| compound | space group | theory | remark | result | experimental value |
|---|---|---|---|---|---|
| orthorhombic MgS | No. 63 | r2SCAN | - | calculated density 2.52 g/cm³; E_hull (compound itself excluded from the hull) 45 meV/atom; cohesive energy Ec 3.96 eV/atom | MgS (Fm-3m): cohesive energy 739 kJ/mol (heats of formation); MgS (cubic, Fm-3m): density 2.68 g/cm³ (theoretical density) |
| palmierite-type K2Sr(SO4)2 | - | r2SCAN+rVV10 | - | calculated density 3.40 g/cm³; E_hull (compound itself excluded from the hull) -14 meV/atom; cohesive energy Ec 4.81 eV/atom | density 3.2 g/cm³ (kalistrontite) |
| tetragonal Cu4FeS5 | No. 82 | PBE | - | site magnetic moment (max.) 2.32 μB; magnetization 0.13 T; absolute DOS spin polarization at EF 74 %; energetic preference for ferromagnetism over the lowest-lying alternative ordering 39 meV per magnetic atom | - |
| cubic ZrF3 | No. 221 | PBE | - | site magnetic moment (max.) 0.46 μB; magnetization 0.15 T; absolute DOS spin polarization at EF 100 %; energetic preference for ferromagnetism over the lowest-lying alternative ordering 15 meV per magnetic atom | - |
| tetragonal YPt3B | No. 107 | r2SCAN | - | calculated density 14.35 g/cm³; E_hull (compound itself excluded from the hull) 34 meV/atom; cohesive energy Ec 6.44 eV/atom; density of states at the Fermi level 0.33 per eV per atom | - |
| monoclinic Ca2TiReO6 | No. 11 | r2SCAN | - | magnetic moment 0.00 μ_B/atom | - |
| tetragonal SrIr2PtIn4 | No. 123 | r2SCAN | - | ΔHf -0.48 eV/atom | - |
| tetragonal KHfIO6 | No. 129 | r2SCAN | - | calculated density 6.02 g/cm³; E_hull (compound itself excluded from the hull) 80 meV/atom; cohesive energy Ec 4.58 eV/atom | - |
| half-Heusler URhSb | - | PBE | - | magnetic moment 0.67 μ_B/atom | - |
| TiP-type ZrAs | - | r2SCAN | - | compression modulus 126 GPa | - |
| orthorhombic TcRhGeAs | No. 31 | r2SCAN | the magnetic order is undecided | site magnetic moment (max.) 0.24 μB; magnetization 0.07 T; absolute DOS spin polarization at EF 29 %; energetic preference for ferromagnetism over the lowest-lying alternative ordering 1.3 meV per magnetic atom | - |
| tetragonal Tl3CoCl5 | No. 140 | r2SCAN+U | - | magnetic moment 0.00 μ_B/atom | - |